DFT results

* hexagonal Sr2Mg17 (#194), (10-11)-oriented surface, outermost layer 3 Mg, subsurface Sr and, on the other side, outermost layer Sr, subsurface 2 Mg: r2SCAN average surface energy 0.77 J/m², isotropic part of the mean tensile surface stress 0.3 N/m
* tetragonal Cr3SnN (#115), (110)-oriented surface, outermost layer 2 Cr, subsurface CrSnN and, on the other side, outermost layer CrSnN, subsurface 2 Cr: r2SCAN average surface energy 1.49 J/m², isotropic part of the mean tensile surface stress 1.2 N/m
* tetragonal Ta5Ge3 (#140), (001)-oriented surface, outermost layer TaGe2, subsurface 2 Ta and, on the other side, outermost layer 2 Ta, subsurface Ge: r2SCAN average surface energy 2.62 J/m², isotropic part of the mean tensile surface stress 2.3 N/m
* trigonal BaCoO2 (#152), (01-11)-oriented surface, outermost layer a half-occupied layer of Co, subsurface O: r2SCAN+U average surface energy 0.96 J/m², energy of occupied surface states above the valence band maximum 0.20 eV, energy of the lowest unoccupied surface state below the CBM 0.63 eV, isotropic part of the mean tensile surface stress -0.3 N/m
* tetragonal Ba11In6O3 (#140), (101)-oriented surface, outermost layer a half-occupied layer of Ba, subsurface Ba and Ba and, on the other side, outermost layer a half-occupied layer of Ba, subsurface Ba and In: r2SCAN average surface energy 0.54 J/m², isotropic part of the mean tensile surface stress 0.3 N/m
* beta-K2Hg3Ge2S8, (11-1)-oriented surface, outermost layer a half-occupied layer of K, subsurface S and, on the other side, outermost layer a half-occupied layer of K, subsurface K and S: r2SCAN+rVV10 average surface energy 0.38 J/m², isotropic part of the mean tensile surface stress 0.2 N/m
* AuCu3-type YSn3 (Pm-3m), (110) surface, ending in YSn over 2 Sn and, on the other side, ending in 2 Sn over YSn: r2SCAN average surface energy 0.57 J/m², isotropic part of the mean tensile surface stress 1.4 N/m
* Ti6O (P-31c), (0001) surface, ending in O over 3 Ti and, on the other side, ending in 3 Ti over 3 Ti: r2SCAN average surface energy 2.14 J/m², isotropic part of the mean tensile surface stress 0.6 N/m
* tetragonal La2Ni4GaSb3 (#115), (100)-oriented surface, outermost layer LaNi2GaSb, subsurface LaNi2Sb2 and, on the other side, outermost layer LaNi2Sb2, subsurface LaNi2GaSb: r2SCAN average surface energy 1.11 J/m², isotropic part of the mean tensile surface stress 2.0 N/m
* NiAuBi2 (P-3m1), (0001) surface, ending in Bi over Ni and, on the other side, ending in Au over Bi: r2SCAN average surface energy 0.79 J/m², isotropic part of the mean tensile surface stress 1.2 N/m
* monoclinic LaAu3Ge (#8), (11-1)-oriented surface, outermost layer a half-occupied layer of Au, subsurface Au and Ge and, on the other side, outermost layer a half-occupied layer of Au, subsurface La: r2SCAN average surface energy 0.92 J/m², isotropic part of the mean tensile surface stress 0.7 N/m
* cubic CaCu3O4 (#223), (111)-oriented surface, outermost layer Ca, subsurface Cu3O4 and, on the other side, outermost layer Cu3O4, subsurface Ca: r2SCAN average surface energy 1.28 J/m², isotropic part of the mean tensile surface stress 1.1 N/m